Computed values

| compound | system | functional | remark | kinetic energy of the departing fragment along the normal (at 15.17 fs) [eV] | kinetic energy of the departing fragment along the normal (at 31.34 fs) [eV] | kinetic energy of the departing fragment along the normal (at 49.08 fs) [eV] | kinetic energy of the departing fragment along the normal (at 70.08 fs) [eV] | kinetic energy of the departing fragment along the normal (at 94.08 fs) [eV] | kinetic energy of the departing fragment along the normal (at 127.39 fs) [eV] |
|---|---|---|---|---|---|---|---|---|---|
| fluorinated monoclinic HfO2(001), with 7.6 bridging F per nm² | recoil ejection of HfF2 from the surface, kick along the outward normal to the group HfF2 as a whole with ligands that it shared with its neighbours, which has 4 Hf-O and 2 F-Hf bonds to the surface and whose Hf lies 1.13 Å below the highest atom, 1.06 nm² cell at 0 K, one trajectory after a recoil of 15.49 eV, the departing fragment being the kicked atoms with any ligands that hung on them, less any that have broken away | r2SCAN molecular dynamics | may be off, as the trajectory didn't conserve energy well | 12.99 | 9.92 | 7.64 | 5.34 | 3.01 | 2.06 |